DFT results

compound, case, theory, remark, result
reaction Ru(tmm)(CO)3* + O* → Ru(CO)3* + CH2C(CH2)CH2O* on Ru(10-15), tmm: trimethylenemethane, harmonic transition-state theory on r2SCAN+rVV10//rev-vdW-DF2, "the same calculation in rev-vdW-DF2 missed its lab check on barriers; the saddle is only one stage's, and another may be higher; a much lower path may exist; DFT didn't follow the whole path", "log10(k_f/s⁻¹) at 200 °C, per site at unit coverages -19.4; log10(k_f/s⁻¹) at 300 °C, per site at unit coverages -13.8; log10(k_f/s⁻¹) at 400 °C, per site at unit coverages -9.8; log₁₀(k_−1/s⁻¹), reverse step, per site with θ = 1 for each reacting adsorbate, T = 300 °C -10.8"
BHOH* dissociation into BH* and OH* on Mo(110), -, harmonic transition-state theory on r2SCAN+rVV10//rev-vdW-DF2, the same calculation in rev-vdW-DF2 missed its lab check on barriers, "decadic logarithm of the forward rate coefficient in s⁻¹ at 200 °C 2.3; decadic logarithm of the forward rate coefficient in s⁻¹ at 300 °C 4.1; decadic logarithm of the forward rate coefficient in s⁻¹ at 400 °C 5.4; log₁₀(k_−1/s⁻¹), reverse step, per site with θ = 1 for each reacting adsorbate, T = 300 °C 2.2"
CCHC* → CHC* + C* on O-precovered Rh(111) (13.9 O/nm²), A = 1.01 nm², harmonic transition-state theory on r2SCAN+rVV10//rev-vdW-DF2, "the same calculation in rev-vdW-DF2 missed its lab check on clean surfaces' barriers; the surface itself rearranges; the layer rearranges into a higher form than its reference, and a lower one may exist; an adsorbed state may be short-lived; the saddle has no imaginary mode on a rigid slab; the barrier may be too low, as DFT didn't follow the whole path; the slab's lower magnetic state isn't used", decadic logarithm of the forward rate coefficient in s⁻¹ at 200 °C -12.1; decadic logarithm of the forward rate coefficient in s⁻¹ at 300 °C -7.6; decadic logarithm of the forward rate coefficient in s⁻¹ at 400 °C -4.4
C₆H₆* + O* → cyclo[CCHCHCHCHCH]* + OH* on the Ir(111) surface, -, harmonic transition-state theory on r2SCAN+rVV10//rev-vdW-DF2, the same calculation in rev-vdW-DF2 missed its lab check on barriers, "log10(k_f/s⁻¹) at 200 °C, per site at unit coverages -5.5; log10(k_f/s⁻¹) at 300 °C, per site at unit coverages -2.2; log10(k_f/s⁻¹) at 400 °C, per site at unit coverages 0.2; log₁₀(k_−1/s⁻¹), reverse step, per site with θ = 1 for each reacting adsorbate, T = 300 °C 3.8"
Ti(NH₃)Br₄*-to-Ti(HBr)(NH₂)Br₃* step over the N/Ti-terminated TiN(100) facet, -, harmonic transition-state theory on RPBE//rev-vdW-DF2, further bonds break past the saddle, decadic logarithm of the forward rate coefficient in s⁻¹ at 200 °C -1.7; decadic logarithm of the forward rate coefficient in s⁻¹ at 300 °C 0.7; decadic logarithm of the forward rate coefficient in s⁻¹ at 400 °C 2.3